Task: estimate the r2SCAN + SOC result for electron carriers in ZrPdGe [Pnma] (remark: The undoped crystal's own electrons and holes change the coefficient by 10 μV/K or more up to 10²⁰ per cm³ at 300 K, up to 10²¹ at 600 K and up to 10²¹ at 900 K, and the second set's often at heavier doping and lower temperature too. Those values hang on the overlap, and on giving electrons and holes the same relaxation time. HSE06 gives these bands no gap).
Answer: S (600 K, doping 1e+18 cm⁻³) -21 uV/K, S (600 K, doping 1e+19 cm⁻³) -23 uV/K, S (600 K, doping 1e+20 cm⁻³) -37 uV/K and S (600 K, doping 1e+21 cm⁻³) -74 uV/K